Computed values

formula, symmetry, case, functional, mean change in bond length on relaxing from the ideal cut [%], largest distance between nuclei across the wire [Å]
intermetallic Mo3Al, "Pm-3n, cubic", "freestanding [100]-oriented nanowire, 0.56 nm in diameter,, 8 atoms per repeat, as Al2Mo6", r2SCAN, -4.4, 4.3